Calculated properties

crystal & system & method & remark & base-10 logarithm of the uptake rate on Ru(0001) relative to SiO2 at 150 °C & base-10 logarithm of the uptake rate on Ru(0001) relative to SiO2 at 250 °C \\
\hline
pair of bare Ru(0001) and, as its reference, amorphous SiO2 with 4.1 OH/nm² & initial uptake of bis(ethylcyclopentadienyl)ruthenium after the inhibitor (dimethylamino)trimethylsilane (100 Pa; a layer with a one-molecule gap in each cell wherever it stays), P_prec = 10 Pa & transition-state theory on rev-vdW-DF2//r2SCAN+rVV10 (no better than guessing on published processes) & this method missed its lab check on sticking probabilities; first steps on ideal surfaces, not a film's selectivity; one patch of a glass that a learned potential made; the slab has a lower form; this approach missed its lab check on selectivity; uptake on Ru(0001) may be too high; uptake on SiO2 may be too high & 30.4 & 26.0 \\